| Compound | Space group | Case | Functional | Remark | Result |
|---|---|---|---|---|---|
| OsAl | Pm-3m | Ga on Os's site | r²SCAN | - | Ga Bader charge -0.42 e; Ga magnetic moment 0 Bohr magnetons; Ω_rel 2.8 Å3; closest Ga-Al contact 2.70 Å; closest Ga-Os contact 2.96 Å |
| Ge4Se3S | P-1 | interstitial O, an ordered alloy | r²SCAN+rVV10 with HSE06 band edges | a lower state may be missing | zero-phonon line for electron capture in charge state -1 0.83 eV; lattice reorganization energy λ (e⁻ capture, initial q = -1) 0.55 eV; classical NMP barrier (e⁻ capture, initial charge state -1) 0.03 eV |
| copper substituting for aluminum at the coincidence interface of Al₃Sc(111) with N-terminated wurtzite-type AlN(000-1) | - | 1 solute per 1.16 nm², 4:13 surface unit cell match, twist angle 13.9°, AlN strain 3.2% and 3.2% | r²SCAN | not checked against measurements; an idealized interface, with no sites tried inside the AlN; the conductor would break within itself first; the fracture surfaces are metastable | energy to move a solute from a substitutional site in bulk Al₃Sc to the Al₃Sc fracture surface (negative if bound) -0.14 eV |
| HfZrO₄ | Pc, monoclinic | defect pair of a scandium-on-hafnium substitution and a lanthanum-on-zirconium substitution, polar orthorhombic phase, Hf and Zr in alternate (001) planes, charge -1, spin 1/2, about C1 symmetry, nucleus: O with 1 Zr at 2.11 Å, 2 Hf at 2.13 to 2.25 Å and 1 La at 2.46 Å, 4.68 Å from the atom with the most spin | HSE06 | this charge is never the stable one | oxygen-17 hyperfine interaction tensor eigenvalue closest to zero -0.97 MHz; oxygen-17 hyperfine interaction tensor eigenvalue with the middle absolute value -0.98 MHz; ¹⁷O A-tensor eigenvalue of largest magnitude -8.16 MHz; core-polarization contribution to the ¹⁷O isotropic hyperfine coupling constant 1.99 MHz |